First-principles data

According to PBE+D3(BJ), Li substituting for Cd in CdHgBr4 in P-4m2 (under +2% of biaxial strain in the (001) plane, 1 in 4) has a cell parameter a of 4.257 angstrom, a c-axis lattice parameter of 10.71 angstrom, a ⟨d<sub>NN</sub>⟩ (dopant site, 4-fold coordination) of 2.522 angstrom and a relative change in volume per atom of -3.030 %.